DFT results

crystal	symmetry	system	functional	remark	result
3C-carborundum	F4̄3m, No. 216	migration of the Cl interstitial, path: the lowest for long-range travel, charge +1	HSE06	a rival form or path lies close; not checked against measurements	pressure derivative of the migration barrier, dE_m/dP 1.0 Å³; strain derivative of the migration barrier for biaxial strain in the (001) plane (tensile positive), minimum over orientations -56 meV/%; strain derivative of the migration barrier for biaxial strain in the (001) plane (tensile positive), maximum over orientations 55 meV/%; lowest (signed) strain coefficient of the migration energy among orientations, under uniaxial tension along [110] -75 meV/%; max. dE_m/dε over orientations (uniaxial stress ∥ [110], tensile ε > 0) 133 meV/%
hexagonal gallium mononitride	-	migration of the Zn interstitial, path: the lowest for long-range travel within one plane, charge +2	r²SCAN	a rival form or path lies close; not checked against measurements	pressure derivative of the migration barrier, dE_m/dP 4.1 Å³; strain derivative of the migration barrier for biaxial strain in the (001) plane (tensile positive) -52 meV/%; lowest (signed) strain coefficient of the migration energy among orientations, under uniaxial tension along [100] -52 meV/%; max. dE_m/dε over orientations (uniaxial stress ∥ [100], tensile ε > 0) 35 meV/%
diamond-cubic Ge	Fd-3m	S migration by the interstitial mechanism, path: the lowest for long-range travel, charge 0	DD-r2SCAN	the same calculation in r2SCAN missed its lab check	pressure derivative of the migration barrier, dE_m/dP 3.8 Å³; strain derivative of the migration barrier for biaxial strain in the (001) plane (tensile positive), minimum over orientations -66 meV/%; strain derivative of the migration barrier for biaxial strain in the (001) plane (tensile positive), maximum over orientations 49 meV/%; lowest (signed) strain coefficient of the migration energy among orientations, under uniaxial tension along [110] -64 meV/%; max. dE_m/dε over orientations (uniaxial stress ∥ [110], tensile ε > 0) 50 meV/%
baddeleyite-type hafnium(IV) oxide	-	migration of the Mo interstitial, path: the lowest for long-range travel along one line, charge +2	r²SCAN	a rival form or path lies close; not checked against measurements	pressure derivative of the migration barrier, dE_m/dP 10.8 Å³